First-principles data

formula; symmetry; system; functional; remark; result; observed
ordered Ta0.5Nb0.5As0.5P0.5(010) surface; Imm2, #44; 10.2 Å film; PBEsol; -; E_surf 2.79 J/m^2; -
CoCu5S8; R-3m; -; PBEsol; -; "N(E) within ~0.4 eV of EF 0.727 states/eV per atom; energy of mixing ΔE_mix (reference states: Co3S4 and Cu3S4, both in space group Fd-3m) -30.84 meV atom⁻¹"; -
KHg2(100) surface; Imma, #74; 10.2 Å film; r²SCAN+SOC; doubtful: it includes the strain energy of another functional's geometry; E_surf 0.33 J/m^2; -
ordered Hg0.25Zn0.75S(11-20) surface; P3m1, #156; 3.9 Å film; PBEsol; -; "nearest-neighbor distance averaged over all atoms 2.266 Å; vertical distance between the film's topmost and bottommost nuclei 2.653 Å; shortest interatomic distance 2.237 Å"; -
chalcopyrite CuGaSe2(110) surface; I-42d, #122; 8.0 Å film; HSEsol; -; theoretical minimum direct energy gap 1.961 eV; bulk CuGaSe2 (chalcopyrite, I-42d): band gap = 1.67 eV (direct)
TiSnSe4; P3m1; Ga substituting for Sn, 1 in 4; r²SCAN+rVV10; doubtful: it includes the strain energy of another functional's geometry; substitution energy E_sub 0.33 eV; -
GeSi2C2Sn; Imm2; (100) surface, 7.8 Å film; PBEsol; -; E_surf 1.71 J/m^2; -
HfTa2Si6; -; (001)-oriented slab, about 13 Å thick ({0001} on the underlying hexagonal axes); PBEsol; doubtful; N(E) within ~0.2 eV of EF 0.443 states/eV per atom; -